1. tetragonal Hf3IrMn2 (110) surface (P4/mmm), 8.9 Å film: GAM electron work function 4.11 eV
2. BaIn2Rh, slab cut parallel to the (001) plane, about 8 Å thick, with Al for the outermost In: SCAN+rVV10 electron work function 3.73 eV
3. D023 Al3Zr (100) surface (I4/mmm), 10.0 Å film: r²SCAN electronic density of states near the Fermi level (within about 0.2 eV) 0.375 states/eV per atom
4. orthorhombic AsGaO4 (110) surface (C2221), 5.0 Å film: LAK (remark: doubtful: it includes the strain energy of another functional's geometry) specific surface energy 0.62 J m-2
5. monoclinic Ba2Cu2O3 (100) surface (C2/m), 6.5 Å film: r²SCAN electron affinity χ 1.42 eV
6. MoPtNi2 (I4/mmm), neutral Ni vacancy, 32-atom cell: r²SCAN+rVV10 electronic density of states near the Fermi level (within about 0.4 eV) 0.795 states/eV per atom
7. tetragonal CoRhRu (I4mm): GGA-PBEsol electronic density of states near the Fermi level (within about 0.2 eV) 1.274 states/eV per atom, average Fermi velocity 3.750 10⁵ m/s, degree of spin polarisation around EF -3.24 %, Hill-averaged shear modulus GH 170.0 GPa, E_Hill 424.5 GPa, elastic constant C11 525.7 GPa
8. tetragonal AlI4Na (I-4): GGA-PBEsol computed bandgap 3.71 eV
9. rhombohedral CuPt2Sc4Zn (11-20) surface (R-3m), 4.6 Å film: r²SCAN specific surface energy 1.29 J m-2
10. hexagonal AsAuC2Mn4 (11-20) surface (P-6m2), 5.9 Å film: r²SCAN+rVV10 computed bandgap 0.00 eV
11. Cd3Zn2Te3Se2 (Cm): vdW-DF-cx+U hole effective mass (harmonic mean over directions) 0.154 m0
12. cubic Ag7Rh (Fm-3m), neutral vacancy on the silver sublattice (V_Ag) (next to 12 Ag), 32-atom cell: LDA electronic density of states near the Fermi level (within about 0.4 eV) 0.503 states/eV per atom
13. cubic Ca3GaO (Pm-3m), silicon replacing gallium (Si_Ga), 1 in 7: r²SCAN+SOC electronic density of states near the Fermi level (within about 0.4 eV) 0.488 states/eV per atom
14. Mg2Cd2HgTe5 (Imm2): r²SCAN-L computed lowest direct bandgap 1.328 eV
15. monoclinic Nb2Se4V (010) surface (C2/m), 5.2 Å film: r²SCAN (remark: not the ground state; doubtful) electron work function 4.83 eV
16. tetragonal Cl4FTiTl2 (P4/mmm), neutral vacancy on the chlorine sublattice (V_Cl), 32-atom cell: PBE0 computed electronic gap between occupied and empty levels 0.987 eV, total spin magnetic moment of the cell 5 Bohr magnetons, largest on-site spin moment 1.210 Bohr magnetons
17. Ba2GaSe (Cmcm): r²SCAN electronic density of states near the Fermi level (within about 0.2 eV) 0.635 states/eV per atom
18. tetragonal Au2InLu2 (100) surface (P4/mbm), 11.6 Å film: GGA-PBEsol electron work function 3.71 eV
19. trigonal In4NP3 (11-20) surface (P3m1), 4.0 Å film: r²SCAN mean nearest-neighbour distance 2.325 angstrom, slab thickness d between the centres of the outermost atoms 2.818 angstrom, smallest interatomic separation 2.053 angstrom
20. tetragonal CuP2Zr (100) surface (P4/nmm), 5.3 Å film: MS-B86bl electron work function 4.43 eV
21. tetragonal Ir5PZr (P4/mmm), sodium replacing zirconium (Na_Zr), 1 in 4: r²SCAN substitutional energy 5.93 eV
22. trigonal HfPt2S3Se3 (P3m1), tellurium replacing selenium (Te_Se) (site 2 of 3), 1 in 12: HSE06+D3(BJ) computed largest eigenvalue gap in the neighborhood of the Fermi level 0.551 eV, computed electronic gap between occupied and empty levels 0.551 eV
23. trigonal As2MnY6 (P31m), zinc replacing arsenic (Zn_As), 1 in 6: r²SCAN (remark: doubtful) substitutional energy 2.80 eV
24. orthorhombic Ag4Au3 (010) surface (Immm), 6.1 Å film: MACE-MPA-0 (machine-learned potential) specific surface energy 0.82 J m-2
25. TiMnSe4 (C2/m), sheet, 1 layer: HSE06 (remark: doubtful: this k-mesh is coarse for a metal) electron work function 5.59 eV
26. orthorhombic Au3In5Sn (Imm2): GGA-PBEsol (remark: without LO-TO splitting) highest optical phonon frequency at Γ 143 cm-1
27. SrSnS2 (Cm), (010) surface, 5.9 Å film: GW (G0W0@PBE) computed lowest direct bandgap 3.234 eV
28. FrICl2 (R-3m): PET-MAD-S 1.6+D3(BJ) (machine-learned potential) (remark: without LO-TO splitting) highest optical phonon frequency at Γ 256 cm-1
29. orthorhombic B4GaP5 (Imm2), neutral vacancy on the phosphorus sublattice (V_P) (next to 2 B and 2 Ga), 30-atom cell: LDA (remark: doubtful) total spin magnetic moment of the cell 0.464 Bohr magnetons, largest on-site spin moment 0.031 Bohr magnetons
30. tetragonal MgPd2Zr (110) surface (P4/mmm), 9.1 Å film: GGA-PBEsol computed bandgap 0.00 eV
31. tetragonal HfN4Ti4 (I4/m): SevenNet-0 (machine-learned potential) lowest optical phonon frequency at Γ (imaginary shown as negative) 121.6 cm-1
32. Tl3TeO3F3 (R3), Cd substituting for Tl (next to 3 F and 3 O), 1 in 9: r²SCAN substitutional energy -0.16 eV